Compound  Symmetry  System  Theory  Remark  Result
amorphous InGaZnO4 (cooled at 3 K/ps)  -  In atom (bonded to 5 O at 2.08 to 2.21 Å), defect-free, quenched sample 7  HSE06 on r2SCAN geometries  such values missed their lab check, which had only other elements; a learned potential made the glass  indium-115 quadrupolar coupling C_Q -146 MHz
the reaction CCHCHCCHCC* → CHCCHCC* + CHC* on Mo(110)  -  -  harmonic transition-state theory on rev-vdW-DF2  this method missed its lab check on barriers  log10 of the forward rate constant in s⁻¹ at 200 °C 4.0; log10 of the forward rate constant in s⁻¹ at 300 °C 5.6; log10 of the forward rate constant in s⁻¹ at 400 °C 6.7; log10 of the reverse rate coefficient in s⁻¹ per surface site at 300 °C, for unit coverages of the reacting species -1.2
am-Al₂O₃ with a surface OH concentration of 7.2 per nm²  -  Cl atom (in Cl2P; bonded to P; one of 2 alike) of reacted PCl3 (split into Cl2P (on O) and HCl (with H from the slab, with no bond to the surface)), θ = 0.90 nm⁻²  r2SCAN+rVV10  one small patch, and a learned potential made the glass; the surface is metastable, as it has a lower form; other products may be lower  Cl-P bond distance 2.13 Å; vertical offset Δz from the highest non-H atom of the pre-adsorption surface 0.5 Å
amorphous HfO2 with 6.7 OH per nm²  -  reaction O-H* + Hf(NEtMe)4 → O-Hf(NEtMe)3* + HNEtMe (Hf(NEtMe)4 = tetrakis(ethylmethylamido)hafnium) at a full inhibitor layer of bis(dimethylamino)dimethylsilane (bound by SiMe2(NMe2)2 + H* → SiC4H12N* + C2H7N; 1.7 per nm²), 1.19 nm² cell  rev-vdW-DF2//r2SCAN+rVV10  not checked against measurements; a surface atom is drawn up, over an unknown barrier; one patch of a glass that a learned potential made  ΔE_r for forming the adsorbed products from the non-interacting reactants 0.01 eV; ΔE_rxn (separated reactants → separated products) 0.27 eV
NiCl* → Ni* + Cl* on Ni(111)  -  -  harmonic transition-state theory on rev-vdW-DF2  this method missed its lab check on barriers  log10 of the forward rate constant in s⁻¹ at 200 °C 9.9; log10 of the forward rate constant in s⁻¹ at 300 °C 10.4; log10 of the forward rate constant in s⁻¹ at 400 °C 10.7; log10 of the reverse rate coefficient in s⁻¹ per surface site at 300 °C, for unit coverages of the reacting species 10.9
amorphous SiO₂ surface model (OH coverage = 4.1 nm⁻²)  -  band of the umbrella of CH3 bonded to C (mixed with the wag of CH2 bonded to C and N; 4 modes per cell) at the reacting site before the step O-H* + O-Hf(NEtMe)3* → (O)2Hf(NEtMe)2* + HNEtMe (earlier: Hf(NEtMe)4 binds at O-H and loses NEtMe as HNEtMe), A_cell = 1.5 nm²  rev-vdW-DF2  such values missed their lab check in r2SCAN+rVV10; one small patch, and a learned potential made the glass  harmonic freq. (intensity-weighted avg.) 1358 1/cm
gas-phase dissociation InCl(NMe3) → In(NMe3) + Cl  -  -  r2SCAN-D4//ωB97X-D3(BJ)  not checked against measurements  D_0 4.61 eV
gas-phase dissociative ionization e⁻ + WO2Me → W(O)Me⁺ + O + 2 e⁻  -  -  r2SCAN-D4//ωB97X-D3(BJ)  not checked against measurements  E_th (thermochemical, 0 K) 15.14 eV
clean TiN (100) facet  -  octylphosphonic acid adsorbed, slab cell with a surface area of 1.78 nm²  transition-state theory on r2SCAN+rVV10  not checked against measurements; crowded by its periodic images; the adsorbed molecule has all but reacted  Arrhenius activation energy E_a,des for desorption of the intact molecule, T = 250 °C 2.17 eV; log10 A (s⁻¹), molecular desorption, 250 °C 22.8; base-10 logarithm of the rate constant for desorption of the intact molecule in s⁻¹ at 150 °C -3.1; base-10 logarithm of the rate constant for desorption of the intact molecule in s⁻¹ at 250 °C 1.9; base-10 logarithm of the rate constant for desorption of the intact molecule in s⁻¹ at 350 °C 5.2; base-10 logarithm of the rate constant for desorption of the intact molecule in s⁻¹ at 450 °C 7.6
MoCl₅ → MoCl₄* + Cl* product state on amorphous Ta₂O₅ with 4.7 OH/nm² (relaxed, with one surface O detached and bound to Mo)  -  reaction MoOCl4* + H2 → MoHCl4(OH)*, slab cell with a surface area of 1.27 nm²  r2SCAN+rVV10  one patch of a glass that a learned potential made; the precursor's own reaction is doubtful; the reference surface relaxed to a lower form; the slab has a lower form  d_TS(H–O) of the bond formed in the reaction 1.17 Å; d_TS(Mo–H) of the bond formed in the reaction 1.82 Å; H-H distance at the transition state, for a bond that the reaction breaks 1.16 Å; lower bound on the imaginary frequency of the transition state 1407 1/cm
3C-SiC  F-43m  interstitial Ta, charge +3, no free-carrier scattering, 1e20 defects/cm³  HSE06 (partly with r2SCAN force constants) + T-matrix and Boltzmann transport  the same calculation in r2SCAN missed its lab check on dopants that give free carriers; the defect's scattering is probably a little low; from a small supercell, whose images affect the defect strongly; rough, as a distortion around the defect is nearly unstable  avg. phonon-defect scattering rate (ΔIFC only, f = 2 THz) 2.2 ns⁻¹; avg. phonon-defect scattering rate (ΔIFC only, f = 3 THz) 43 ns⁻¹; avg. phonon-defect scattering rate (ΔIFC only, f = 4 THz) 240 ns⁻¹; avg. phonon-defect scattering rate (ΔIFC only, f = 6 THz) 47 ns⁻¹; avg. phonon-defect scattering rate (ΔIFC only, f = 8 THz) 180 ns⁻¹; avg. phonon-defect scattering rate (ΔIFC only, f = 12 THz) 180 ns⁻¹
gas-phase reaction SiH3(nBu) → SiH3 + nBu  -  -  PBE0-D3(BJ)  -  bond-breaking enthalpy at 298 K 340.9 kJ/mol; ΔS_rxn at 298 K and 1 bar 178 J/(mol K)
SnBr4 adsorbed on bare Cu(111)  -  coverage 1.14 per nm², reacted: split into SnBr2 (on Cu) and 2 × Br (on Cu), 2 Br-Sn bonds opened  vdW-DF2  the same calculation in r2SCAN+rVV10 missed its lab check  reaction energy for chemisorption from the gas, with reaction at the surface (negative = exothermic) -2.65 eV
non-crystalline Si₃N₄ with 4.3 surface NH₂ and 4.3 surface NH per square nanometer  -  H2 adsorbed on a full inhibitor layer of HCOOH (bound by HCOOH + NH2* → CHO2* + NH3; 4.3 per nm²), slab cell with a surface area of 1.16 nm²  HSE06-D3(BJ)//r2SCAN+rVV10  r2SCAN+rVV10 missed its lab check on layers' densities and losses; one patch of a glass that a learned potential made; the slab has a lower form  energy of molecular adsorption, with negative values meaning bound -0.12 eV
ordered Ga₀.₁₂₅Al₀.₈₇₅N  No. 8  substitutional C on the N site, ordered alloy, 2a site coordinated by 3 Al and 1 Ga at an average distance of 1.91 Å  r²SCAN  this charge state isn't settled  Bader charge of the C atom in charge state +5 0.56 e; Bader charge of the C atom in charge state +2 -1.54 e; Bader charge of the C atom in charge state +1 -1.88 e; Bader charge of the C atom in charge state -1 -2.74 e
pristine W(110)  -  SiH2I2 adsorbed on a full inhibitor layer of butanethiol (bound by BuSH → C4H9* + S* + ½ H2; 2.7 per nm²), slab cell with a surface area of 1.48 nm²  optB88-vdW//r2SCAN+rVV10  not checked against measurements  energy of molecular adsorption, with negative values meaning bound -0.72 eV
Cl-terminated Si(001)-(2×1)  -  reaction GeH4(g) + Cl* → GeH3* + HCl(g) (exchange with a surface group; the two bonds swap partners) at a surface Si atom, lateral cell area of 2.36 nm²  rev-vdW-DF2//r2SCAN+rVV10  not checked against measurements; includes a rearrangement after desorption  overall energy barrier including desorption (largest rise from any state to a later one) 1.72 eV
the reaction Al(CH3CH(CH2)CH3)3Cl* + NiCl* → Al(CH3CH(CH2)CH3)2Cl* + Ni(CH3CH(CH2)CH3)Cl* on Al/Ni-terminated NiAl(110)  -  -  rev-vdW-DF2  this method missed its lab check; only an estimate, as no saddle converged  activation energy E_a (reference: reactants adsorbed separately) 0.26 eV
AlN(0001), with three F for every four top Al atoms  -  A = 1.33 nm² per surface cell  HSE06-D3(BJ)//r2SCAN+rVV10  one edge is a state of the slab's back; the polar slab has an unscreened field  valence band maximum of the slab relative to vacuum -9.32 eV; conduction band edge position of the slab vs. vacuum -5.23 eV
reaction Al(CH3CH(CH2)CH3)(iPr-amd)* → Al(CH3CH(CH2)CH3)* + iPr-amd* on Al/Co-terminated CoAl(110)  -  iPr-amd: N,N'-diisopropylacetamidinate  harmonic transition-state theory on optB88-vdW//rev-vdW-DF2  the same calculation in rev-vdW-DF2 missed its lab check on barriers  log10 of the forward rate constant in s⁻¹ at 200 °C 6.1; log10 of the forward rate constant in s⁻¹ at 300 °C 7.3; log10 of the forward rate constant in s⁻¹ at 400 °C 8.1; log10 of the reverse rate coefficient in s⁻¹ per surface site at 300 °C, for unit coverages of the reacting species 9.4
CHF₃ on clean NiSi(010) (Pnma setting, b the shortest axis)  -  molecularly adsorbed at 0.89 per nm²  r2SCAN+rVV10  the thin slab distorts; the surface is metastable, as it has a lower form  q_ads (Bader, net) -0.05 e; Φ(with adsorbate) − Φ(without adsorbate) 0.03 eV
gaseous Mo(SiH3)(CO)2(NO)  -  -  ωB97X-D3(BJ)  -  electric dipole moment 2.17 D
cation–anion codoped Pca2₁ ZrO₂ (Y on 12.5% of cation sites, F on 6.25% of anion sites)  -  stress-free, Zr₂₈Y₄O₆₀F₄ SQS supercell, one configuration  LDA  not checked against measurements  cell length a 5.236 Å; lattice parameter b 5.054 Å; lattice constant c 5.084 Å
non-crystalline In–Ga–Zn oxide with [In]:[Ga]:[Zn] = 1:3:6  -  O atom (bonded to 1 Ga and 2 Zn; 2.96 Å from the defect) at interstitial H (charge +1; as a hydroxyl; nearest metals Zn at 2.4 Å, Zn at 2.5 Å, Zn at 2.7 Å, Ga at 2.9 Å and In at 2.9 Å)  HSE06 on r2SCAN geometries  such values missed their lab check; a learned potential made the glass  oxygen-17 quadrupolar coupling C_Q 4.99 MHz